First-principles data

The etch step (*Ge)(*GeH)(*Si)Si(OH) + HF(g) → (*GeH)(*Si)SiF(OH) + *GeH (HF breaking the Si-Ge back bond) on Si0.5Ge0.5(100) surface with OH on the Si atom and H on the Ge atom of every dimer, on alternating sides of the dimer row (silicon atom with starting bonds of 1.66 Å to oxygen, 2.36 Å to silicon and 2.39 and 2.47 Å to germanium, losing the 2.39 Å bond, 1.22 nm² simulation cell) was studied in transition-state theory on HSE06-D3(BJ)//r2SCAN+rVV10 with a ωB97M-V cluster correction (remark: r2SCAN+rVV10 missed its lab check on barriers; one random arrangement of the alloy), where its log10 of the elementary-step rate per free surface site in s⁻¹ from the gas at p = 1 Torr and T = 25 °C equals -17.5, its log10 of the elementary-step rate per free surface site in s⁻¹ from the gas at p = 1 Torr and T = 250 °C equals -8.9, its log10 of the elementary-step rate per free surface site in s⁻¹ from the gas at p = 1 Torr and T = 600 °C equals -4.2, its log₁₀[k(25 °C)/s⁻¹] for reaction from the adsorbed complex equals -17.3, its log₁₀[k(250 °C)/s⁻¹] for reaction from the adsorbed complex equals -4.5 and its log₁₀[k(600 °C)/s⁻¹] for reaction from the adsorbed complex equals 2.4.